Calculations on CsK2AsO4 (I-42m) with HSE06 yield a mean electron mass of 0.43 electron masses.

With r2SCAN+D3(BJ), we obtain for C5H5FIN (P2_1/m) a mean electron mass of 2.24 electron masses.

Calculations on CaMgO2 (Pmmn) with MS0 yield a mean electron mass of 0.39 electron masses.

Calculations on C6H3F3 (C2/c) (at 1.5 GPa) with rVV10 yield a mean electron mass of 2.74 electron masses.

With mBEEF, we obtain for LiCd2GaS4 (I-4) (+4.5% biaxial strain in the (001) plane) a mean electron mass of 0.25 electron masses.

Calculations on RbKCuAs (P2_1/m) with HSE06 yield a mean electron mass of 0.26 electron masses.

Calculations on RbNaSc2S4 (P-6m2) with PBEsol yield a mean electron mass of 0.65 electron masses.

Calculations on WMoSSe3 (C2/m) with GFN1-xTB (tight binding) yield a mean electron mass of 0.90 electron masses.

Calculations on C14H14N4O6 (P-1) (at 1.5 GPa) with HSE06+D3(BJ) (remark: doubtful) yield a mean electron mass of 3.51 electron masses.

With r2SCAN+D3(BJ), we obtain for B5PAs3Sb (R3m) a mean electron mass of 0.31 electron masses.

Calculations on WOBr2I2 (P1) with LDA yield a mean electron mass of 0.37 electron masses.

Calculations on SiI3At (Pmn2_1) (at 4 GPa) with mTASK yield a mean electron mass of 0.58 electron masses.